r2SCAN predicts that CdZn2In2O6 (R3m, rhombohedral) (at 2.5 GPa) has a min. optical phonon freq. at Γ (imag. as negative) of 40.05 cm^-1.

r2SCAN gives CsKNa2C4 (Pmm2, orthorhombic) a V/N of 22.0 Å^3/atom.

r2SCAN predicts that Cd5ZnS5Se (P3m1) has a unit-cell parameter a of 4.131 Å, a unit cell dimension c of 20.26 Å, a ρ of 4.806 g/cc and an average distance from each atom to its closest neighbor of 2.501 Å.

PBEsol predicts that LuTaN2 (P63/mmc, hexagonal) (remark: without LO-TO splitting) has a highest optical phonon frequency at Γ of 668 cm^-1.

r2SCAN gives Ba2Sr2SbBr5 (Immm) an electron band mass of 0.45 m_e.

MGGAC gives NiCrF6 (R-3) (on the lattice of NiMoF6) a calculated minimum direct energy gap of 0.764 eV.

HSE06 gives AlBAsSb (Pmm2, orthorhombic) (+4.5% uniaxial strain along [001], other dimensions held) a calculated VBM–CBM gap of 0.00 eV.

PBEsol predicts that Pd8Al (I4/mmm) has an E_f of -0.31 eV atom⁻¹.

LDA predicts that ordered Sn0.25Si0.25Ge0.5 (Pm, monoclinic) (remark: doubtful: it includes the strain energy of another functional's geometry) has a mixing enthalpy with respect to R3m SnGe3 and R3m SnSi3 of 3.502 meV atom⁻¹.

rigid-ion Morse (force field) gives Ruddlesden-Popper Ba2ZrO4 (I4/mmm, tetragonal) (+2% uniaxial strain along [100], other dimensions held) an E_strain of 5.149 meV atom⁻¹ and an applied uniaxial stress (σ > 0 for tension) of 4.655 GPa.

PET-OMat-S+D3(BJ) (machine-learned potential) predicts that KNa2Au3SbAs (R3m, rhombohedral) has an E_f of -0.39 eV atom⁻¹.

r2SCAN predicts that InPtPd2 (P4/mmm, tetragonal) has a calculated VBM–CBM gap of 0.00 eV.

LDA gives ScMnPt2 (I4/mmm, tetragonal) (on the lattice of TiMnPt2) a net magnetization of 0.98 μB per atom.

rVV10 gives Ti2PtS3Se3 (P3m1, trigonal) a min. optical phonon freq. at Γ (imag. as negative) of 24.04 cm^-1.

HSE12+SOC predicts that Ba2ZnSn (Fm-3m, cubic) has a min. optical phonon freq. at Γ (imag. as negative) of 59.22 cm^-1.

MACE-MPA-0 (machine-learned potential) gives L10 FePt (P4/mmm) (remark: without LO-TO splitting) a highest optical phonon frequency at Γ of 198 cm^-1.

r2SCAN predicts that La3Y3Bi3Te2Se (Cm) (at 3 GPa) has a unit-cell parameter a of 7.688 Å, a b-axis lattice constant of 13.27 Å, a unit cell dimension c of 7.633 Å, a ρ of 7.447 g/cc, an average distance from each atom to its closest neighbor of 3.040 Å and a shortest Te–neighbor distance in the first coordination shell of 3.082 Å.

revTPSS predicts that MgHg2Zn5S8 (P3m1, trigonal) (remark: doubtful: it includes the strain energy of another functional's geometry) has an E_f of -0.63 eV atom⁻¹.

mBJ gives ordered AlAs0.5Sb0.5 (P3m1, trigonal) a hole effective mass mh* harmonically averaged over directions of 0.292 m_e.

RPA@r2SCAN gives VPt2Ni2 (C2/m, monoclinic) an E_f of -0.34 eV atom⁻¹.

OFR2 predicts that NbRuBi (F-43m, cubic) has an electron band mass of 0.32 m_e.

revPBE0 gives K2PdS2 (Cmc21, orthorhombic) a bulk modulus B of 33 GPa.

HSE06 predicts that La4Au3Ge (Pmm2, orthorhombic) has a density of states N(E) averaged over approximately EF ± 0.4 eV of 0.730 states/eV per atom.

HSE06 gives CuAg (P-6m2, hexagonal) (on the lattice of PtAg) a density of states N(E) averaged over approximately EF ± 0.2 eV of 0.247 states/eV per atom and a Fermi-surface average of vF of 14.83 10⁵ m/s.